1. ordered HgS0.25Se0.75 (P3m1), under biaxial strain of +2.4% in the (0001) plane, other dimensions fixed: GGA-PBEsol energy difference ΔE with respect to the unstrained lattice 11.23 meV per atom, half-trace of the in-plane stress tensor (compression negative) 2.569 GPa
2. ordered Hg0.125Zn0.875Te (Pm), +1.5% isotropic strain within the (010) plane: PET-OMat-S+D3(BJ) (machine-learned potential) energy difference ΔE with respect to the unstrained lattice 3.297 meV per atom, half-trace of the in-plane stress tensor (compression negative) 1.230 GPa
3. ordered Mg0.75Zn0.25O (P4/mmm), uniaxial strain ε = -3.6% along [001]: PET-OMat-S (machine-learned potential) energy difference ΔE with respect to the unstrained lattice 8.941 meV per atom, uniaxial stress (+ tensile, − compressive) -8.637 GPa
4. TiPt3Si4 (Pm), -0.75% isotropic strain within the (001) plane: r²SCAN energy difference ΔE with respect to the unstrained lattice 1.387 meV per atom, half-trace of the in-plane stress tensor (compression negative) -1.924 GPa
5. rock-salt ScN, +2.4% isotropic strain within the (001) plane: PET-OMat-S+D3(BJ) (machine-learned potential) energy difference ΔE with respect to the unstrained lattice 17.09 meV per atom, half-trace of the in-plane stress tensor (compression negative) 9.598 GPa
6. ZnWO4 (P2/c), +3% shear strain between [100] and [010]: PET-MAD-S 1.6 (machine-learned potential) energy difference ΔE with respect to the unstrained lattice 0.467 meV per atom, shearing stress 0.549 GPa
7. Sr4AuInN2 (Amm2), +1.2% uniaxial strain along [100]: GGA-PBEsol energy difference ΔE with respect to the unstrained lattice 0.840 meV per atom, uniaxial stress (+ tensile, − compressive) 1.004 GPa
8. MoSeTe, freestanding sheet, biaxially strained in plane by +1.2%: Stillinger-Weber (force field) energy difference ΔE with respect to the unstrained lattice 3.499 meV per atom, average in-plane stress (tensile positive) 1.332 N/m
9. ordered Ge0.9Si0.1 (R3m), uniaxial strain ε = -1% along [11-20]: DFT-LDA energy difference ΔE with respect to the unstrained lattice 0.944 meV per atom, uniaxial stress (+ tensile, − compressive) -1.370 GPa
10. WVN2 (P3m1), strained +3.6% in shear between [1-100] and [11-20]: PET-OMat-S (machine-learned potential) energy difference ΔE with respect to the unstrained lattice 2.108 meV per atom, shearing stress 1.829 GPa
11. YLuAl2O6 (P-3m1), -1% isotropic strain within the (0001) plane: GGA-PBE energy difference ΔE with respect to the unstrained lattice 1.849 meV per atom, half-trace of the in-plane stress tensor (compression negative) -2.483 GPa
12. Ta2WPtSi4 (Pm), uniaxial strain ε = -1.5% along [010]: PET-OMAD-S (machine-learned potential) energy difference ΔE with respect to the unstrained lattice 1.282 meV per atom, uniaxial stress (+ tensile, − compressive) -1.899 GPa
13. Co3NiSi8 (I4/mmm), +2.25% isotropic strain within the (001) plane: GFN1-xTB (tight binding) energy difference ΔE with respect to the unstrained lattice 6.346 meV per atom, half-trace of the in-plane stress tensor (compression negative) 3.146 GPa
14. ordered Ge0.25Si0.75 (P2/m), +2.4% isotropic strain within the (001) plane: GFN1-xTB (tight binding) energy difference ΔE with respect to the unstrained lattice 12.46 meV per atom, half-trace of the in-plane stress tensor (compression negative) 3.538 GPa
15. 4H-SiC, uniaxial strain ε = -1.6% along [0001]: GFN1-xTB (tight binding) energy difference ΔE with respect to the unstrained lattice 3.950 meV per atom, uniaxial stress (+ tensile, − compressive) -7.028 GPa
16. SiGe (P3m1), +3% biaxial strain in the (0001) plane: DFT-LDA energy difference ΔE with respect to the unstrained lattice 23.07 meV per atom, half-trace of the in-plane stress tensor (compression negative) 5.623 GPa
17. Al2PAs (P3m1), -3% uniaxial strain along [0001], other dimensions held: GFN1-xTB (tight binding) energy difference ΔE with respect to the unstrained lattice 8.664 meV per atom, uniaxial stress (+ tensile, − compressive) -4.401 GPa
18. TiNiGe (Pnma), +1.2% isotropic strain within the (010) plane: PET-OMAD-S (machine-learned potential) energy difference ΔE with respect to the unstrained lattice 2.770 meV per atom, half-trace of the in-plane stress tensor (compression negative) 2.768 GPa
19. ordered BaZr0.5Ti0.5O3 (P4mm), -2% isotropic strain within the (001) plane: GGA-PBE energy difference ΔE with respect to the unstrained lattice 11.25 meV per atom, half-trace of the in-plane stress tensor (compression negative) -6.187 GPa
20. rutile SnO2, +1% isotropic strain within the (001) plane: rigid-ion Morse (force field) energy difference ΔE with respect to the unstrained lattice 2.982 meV per atom, half-trace of the in-plane stress tensor (compression negative) 3.939 GPa
21. orthorhombic TiNiSi (Pnma), +1% biaxial strain in the (001) plane: CHGNet 0.3.0 (machine-learned potential) energy difference ΔE with respect to the unstrained lattice 0.417 meV per atom, half-trace of the in-plane stress tensor (compression negative) 0.704 GPa
22. ordered Ga0.5Al0.5P0.5Sb0.5 (Pmm2), -1% isotropic strain within the (010) plane: PET-OMat-S+D3(BJ) (machine-learned potential) energy difference ΔE with respect to the unstrained lattice 2.234 meV per atom, half-trace of the in-plane stress tensor (compression negative) -1.426 GPa
23. ordered InP0.5As0.5 (P3m1), +1% isotropic strain within the (0001) plane: r²SCAN energy difference ΔE with respect to the unstrained lattice 2.216 meV per atom, half-trace of the in-plane stress tensor (compression negative) 1.290 GPa
24. Al6P5As (P3m1), +2% isotropic strain within the (0001) plane: CHGNet 0.3.0 (machine-learned potential) energy difference ΔE with respect to the unstrained lattice 4.341 meV per atom, half-trace of the in-plane stress tensor (compression negative) 1.580 GPa